Calculated properties

HfO2:Y (Pca2₁, 6.25% cation-site substitution, 1.56% of O sites vacant for charge balance), zero stress, single Hf30Y2O63 SQS cell, homogeneous polarization switching with polar and spacer layers interchanged / r2SCAN+rVV10 (remark: another path to the same state is lower) / transition-state volume per cation 35.56 Å3 / calculated band-gap energy (at the transition state) 4.0 eV
rock salt GaN with Ca on 4.17% of the cation sites and Ta on 2.08% of the cation sites, stress-free, one quasi-random Ga45Ca2TaN48 cell / r2SCAN+rVV10 / volume per cation site 19.15 Å3
wz-GaN with a cation-site B concentration of 16.7%, (0001)-oriented film at -2% biaxial strain, single Ga40B8N48 special quasirandom structure / r2SCAN+rVV10 / volume per cation site 19.96 Å3 / c/a ratio 1.692 / average internal parameter u 0.3742 / mean in-plane stress (tensile positive) -10.8 GPa
wz-GaN with a cation-site Sc concentration of 25%, (0001)-oriented film at 0% biaxial strain, single Ga36Sc12N48 special quasirandom structure / r2SCAN+rVV10 / volume per cation site 24.00 Å3 / c/a ratio 1.589 / average internal parameter u 0.3835 / mean in-plane stress (tensile positive) 0.0 GPa
layered hexagonal (held flat) AlN with Cr on 8.33% of the cation sites, stress-free, one quasi-random Al44Cr4N48 cell / r2SCAN+rVV10 / volume per cation site 19.56 Å3 / c/a ratio 1.246 / N↑ − N↓ spin moment per cell, starting from parallel spins 12 Bohr magnetons
wurtzite GaN with Sc on 50% of the cation sites, (0001) film at -3% biaxial strain, one quasi-random Ga24Sc24N48 cell / r2SCAN+rVV10 / volume per cation site 24.83 Å3 / c/a ratio 1.623 / average internal parameter u 0.3805 / mean in-plane stress (tensile positive) -7.0 GPa
layered hexagonal (held flat) AlN with Er on 8.33% of the cation sites, stress-free, one quasi-random Al44Er4N48 cell / r2SCAN+rVV10 / volume per cation site 20.52 Å3 / c/a ratio 1.265
non-polar orthorhombic (Pbcn) Hf0.5Zr0.5O2 with Te on 6.25% of the cation sites, stress-free, one quasi-random Hf15Zr15Te2O64 cell / r2SCAN+rVV10 / volume per cation site 36.90 Å3
tetragonal (P42/nmc) ZrO2 with Y on 3.12% of the cation sites and F on 1.56% of the anion sites, stress-free, one quasi-random Zr31YO63F cell / r2SCAN+rVV10 / volume per cation site 33.75 Å3
polar orthorhombic (Pca21) HfO2 with uncompensated vacancies on 3.12% of the O sites, (001) film at 0% biaxial strain, Hf32O62 cell, lowest unconstrained path found for polarization reversal in 32 formula units / r2SCAN+rVV10 / transition-state volume per cation 32.94 Å3 / calculated band-gap energy (at the transition state) 1.6 eV
Mg-doped antipolar orthorhombic Pbca ZrO2 with 3.12% Mg on the cation sites and 1.56% charge-compensating O vacancies on the O sites, Zr31MgO63 SQS supercell, one configuration, matched to the polar phase's (111) plane at -2% biaxial strain, own lowest-energy orientation / r2SCAN+rVV10 / volume per cation site 33.02 Å3 / mean in-plane stress (tensile positive) -6.6 GPa
charge-compensated Dy-doped tetragonal ZrO2 (P42/nmc) with Dy on 6.25% of cation sites and vacancies on 1.56% of O sites, unstressed, disorder represented by a single Zr30Dy2O63 quasirandom cell / r2SCAN+rVV10 / volume per cation site 33.73 Å3
antipolar orthorhombic (Pbca) ZrO2 with Sr on 3.12% of the cation sites and compensating vacancies on 1.56% of the O sites, clamped to the polar phase's (111) plane at -1% biaxial strain, in its own lowest orientation, one quasi-random Zr31SrO63 cell / r2SCAN+rVV10 / volume per cation site 33.67 Å3 / mean in-plane stress (tensile positive) -2.6 GPa
Gd/F co-substituted polar orthorhombic Hf0.5Zr0.5O2, Gd at 6.25% of the cation sublattice and F at 3.12% of the anion sublattice, fully relaxed, one Hf15Zr15Gd2O62F2 SQS, uniform switching through the tetragonal P4_2/nmc structure / r2SCAN+rVV10 (remark: 4f levels left out) / transition-state volume per cation 34.06 Å3 / calculated band-gap energy (at the transition state) 4.8 eV
wz-GaN with a cation-site Lu concentration of 8.33%, film orientation (0001), +1% biaxial strain, single quasi-random Ga44Lu4N48 supercell, lowest unconstrained path located for switching 48 formula units / r2SCAN+rVV10 / transition-state volume per cation 24.05 Å3 / transition-state c/a ratio 1.613 / calculated band-gap energy (at the transition state) 2.1 eV
charge-compensated Co-doped tetragonal HfO2 (P42/nmc) with Co on 3.12% of cation sites and vacancies on 1.56% of O sites, unstressed, disorder represented by a single Hf31CoO63 quasirandom cell / r2SCAN+rVV10 / volume per cation site 32.97 Å3 / N↑ − N↓ spin moment per cell, starting from parallel spins 3 Bohr magnetons